DFT results

Within PET-OMat-S (machine-learned potential), In$_3$Ga$_4$PAs$_6$ [#8] is found to have a bulk modulus of 55 GPa.